Calculated properties

Formula & System & Theory & Remark & Binding energy (positive if bound) relative to interstitial H 4.3 Å into the β-Ga2O3 (Fermi level at the CBM of β-Ga2O3) [eV] \\
\hline
C on O's site with added H near the interface of amorphous Al2O3 on β-Ga2O3(-201) & 0.8 Å deep, β-Ga$_2$O$_3$ side of interface 1 & r2SCAN & one site in one model; not checked against measurements & 2.16 \\